| compound | symmetry | case | functional | remark | ΔE<sub>f</sub> [eV] |
|---|---|---|---|---|---|
| SnTaS<sub>2</sub>Se<sub>2</sub> | Pm | neutral sulfur-on-selenium antisite defect (SSe) (next to 2 Sn and 1 Ta), 24-atom cell, μ<sub>i</sub> = μ<sub>i</sub>(pure element) | vdW-DF2 | doubtful: it includes the strain energy of another functional's geometry | -0.73 |
| TiSiC<sub>2</sub> | R3m | neutral carbon-on-titanium antisite defect (CTi), 64-atom cell, μ<sub>i</sub> = μ<sub>i</sub>(pure element) | PET-MAD-S 1.6 (machine-learned potential) | - | 4.32 |
| ordered ZrAs<sub>1.5</sub>P<sub>0.5</sub> | Pm | neutral arsenic vacancy (VAs) (site 5 of 6), 24-atom cell, μ<sub>i</sub> = μ<sub>i</sub>(pure element) | GGA-PBEsol | doubtful: it includes the strain energy of another functional's geometry | 2.59 |
| W2Se3Te | P-3m1 | neutral Te vacancy, 36-atom cell, from the pure elements | GGA-PBE | doubtful: it includes the strain energy of another functional's geometry | 1.94 |
| GaInPSb | Pmm2 | neutral phosphorus-on-antimony antisite defect (PSb), 32-atom cell, μ<sub>i</sub> = μ<sub>i</sub>(pure element) | r²SCAN | - | -0.45 |
| NbTaSi<sub>2</sub>C<sub>4</sub> | P3m1 | neutral niobium-on-silicon antisite defect (NbSi) (site 1 of 2), 32-atom cell, μ<sub>i</sub> = μ<sub>i</sub>(pure element) | GGA-PBEsol | - | 0.47 |
| Pt<sub>3</sub>PdTi<sub>4</sub>Ge<sub>4</sub> | P-43m | neutral palladium-on-germanium antisite defect (PdGe), 24-atom cell, μ<sub>i</sub> = μ<sub>i</sub>(pure element) | r²SCAN | - | 2.54 |
| GaTh<sub>2</sub> | I4/mcm | neutral thorium vacancy (VTh), 24-atom supercell, Th-rich conditions | r²SCAN | - | 3.06 |
| ordered TiS<sub>1.5</sub>Se<sub>0.5</sub> | P3m1 | neutral selenium vacancy (VSe), 24-atom cell, μ<sub>i</sub> = μ<sub>i</sub>(pure element) | optB88-vdW | doubtful: it includes the strain energy of another functional's geometry | 2.48 |
| SnHf<sub>2</sub>SiO<sub>8</sub> | Cmm2 | neutral oxygen vacancy (VO) (site 2 of 4), 24-atom cell, μ<sub>i</sub> = μ<sub>i</sub>(pure element) | r²SCAN | - | 5.19 |
| Al<sub>4</sub>CuRu | P4/mmm | neutral aluminum vacancy (VAl), 24-atom cell, μ<sub>i</sub> = μ<sub>i</sub>(pure element) | MACE-MPA-0 (machine-learned potential) | - | 1.69 |
| Al<sub>2</sub>Ga<sub>2</sub>P<sub>3</sub>Sb | R3m | neutral aluminum interstitial (Al<sub>i</sub>), 32-atom cell, μ<sub>i</sub> = μ<sub>i</sub>(pure element) | GGA-PBE | doubtful | 1.87 |
| Nb<sub>2</sub>CAs MAX phase | P6<sub>3</sub>/mmc | neutral hydrogen in an interstitial position (H<sub>i</sub>), 32-atom cell, μ<sub>i</sub> = μ<sub>i</sub>(pure element) | rSCAN | doubtful: it includes the strain energy of another functional's geometry | 1.40 |
| ZnBeSe<sub>2</sub> | R3m | neutral beryllium-on-zinc antisite defect (BeZn), 28-atom cell, μ<sub>i</sub> = μ<sub>i</sub>(pure element) | PET-OMat-S (machine-learned potential) | - | -0.31 |
| CoTiGe<sub>2</sub>Si<sub>2</sub> | R3m | neutral titanium interstitial (Ti<sub>i</sub>), 24-atom cell, μ<sub>i</sub> = μ<sub>i</sub>(pure element) | optB88-vdW | doubtful: it includes the strain energy of another functional's geometry | 0.54 |
| Ge2Si5 | R3m | neutral Si vacancy (site 4 of 10), 42-atom cell, Ge-rich | GGA-PBEsol | doubtful | 3.22 |
| ordered Sn<sub>0.5</sub>Si<sub>0.5</sub>O<sub>2</sub> | P-42<sub>1</sub>m | neutral silicon vacancy (VSi), 24-atom cell, μ<sub>i</sub> = μ<sub>i</sub>(pure element) | SevenNet-l3i5 (machine-learned potential) | - | 12.91 |
| Ag<sub>5</sub>O<sub>6</sub>I | R-3c | neutral oxygen interstitial (O<sub>i</sub>), 24-atom cell, μ<sub>i</sub> = μ<sub>i</sub>(pure element) | GGA-PBEsol | - | 1.30 |
| HfZrSe2Te2 | P2/m | neutral Te vacancy, 24-atom cell, from the pure elements | GGA-PBEsol | - | 2.30 |
| BiSbTe<sub>2</sub> | P3m1 | neutral antimony-on-tellurium antisite defect (SbTe) (site 5 of 6), 36-atom cell, μ<sub>i</sub> = μ<sub>i</sub>(pure element) | r²SCAN | doubtful: it includes the strain energy of another functional's geometry | 0.77 |
| BiSbSeTe<sub>2</sub> | R3m | neutral tellurium vacancy (VTe) (next to 3 Bi), 35-atom cell, μ<sub>i</sub> = μ<sub>i</sub>(pure element) | PBE+D3(BJ) | - | 1.58 |
| NbMoS<sub>2</sub>Se<sub>2</sub> | P-6m2 | neutral molybdenum vacancy (VMo), 24-atom cell, μ<sub>i</sub> = μ<sub>i</sub>(pure element) | PET-OMAD-S (machine-learned potential) | doubtful: it includes the strain energy of another functional's geometry | 6.30 |
| Hf4ZrC5 | R-3m | neutral C vacancy (site 3 of 3), 30-atom cell, from the pure elements | GGA-PBEsol | - | 1.15 |
| CrMoW<sub>2</sub>N<sub>4</sub> | P3m1 | neutral molybdenum vacancy (VMo), 32-atom cell, μ<sub>i</sub> = μ<sub>i</sub>(pure element) | PET-OMat-S (machine-learned potential) | - | 0.50 |
| ordered GaP<sub>0.5</sub>Sb<sub>0.5</sub> | R3m | neutral gallium vacancy (VGa) (next to 1 P and 3 Sb), 32-atom cell, μ<sub>i</sub> = μ<sub>i</sub>(pure element) | MACE-MPA-0 (machine-learned potential) | - | 1.33 |
| Ge<sub>2</sub>Si | P3m1 | neutral silicon vacancy (VSi) (site 2 of 2), 24-atom supercell, Ge-rich conditions | GGA-PBEsol | doubtful: it includes the strain energy of another functional's geometry | 2.26 |
| ZrTa5C6 | P-3m1 | neutral C interstitial, 36-atom cell, from the pure elements | GGA-PBE | - | 4.51 |
| ordered ZnSe<sub>0.5</sub>Te<sub>0.5</sub> | Cm | neutral selenium-on-tellurium antisite defect (SeTe), referenced to the elemental phases, 32 atoms per supercell, biaxial ε<sub>∥</sub> = -1.5% in (11-20) | GGA-PBE | doubtful: it includes the strain energy of another functional's geometry | -0.87 |
| ordered Na<sub>0.5</sub>Li<sub>1.5</sub>S | Fd-3m | neutral fluorine in an interstitial position (F<sub>i</sub>), 24-atom cell, μ<sub>i</sub> = μ<sub>i</sub>(pure element) | GGA-PBEsol | doubtful: it includes the strain energy of another functional's geometry | -1.87 |
| Al<sub>2</sub>InP<sub>3</sub> | Pmm2 | neutral phosphorus vacancy (VP) (site 4 of 4), 24-atom cell, μ<sub>i</sub> = μ<sub>i</sub>(pure element) | GGA-PBEsol | doubtful: it includes the strain energy of another functional's geometry | 4.23 |
| ordered Sn<sub>0.25</sub>Ge<sub>0.75</sub> | P1 | neutral germanium-on-tin antisite defect (GeSn) (next to 3 Ge and 1 Sn), 24-atom supercell, Sn-rich conditions | PET-OMAD-S (machine-learned potential) | - | -0.22 |
| CuPt-type In<sub>0.5</sub>Ga<sub>0.5</sub>As | - | neutral indium vacancy (VIn), 28-atom cell, μ<sub>i</sub> = μ<sub>i</sub>(pure element) | PBE+D3(BJ) | doubtful: it includes the strain energy of another functional's geometry | 2.66 |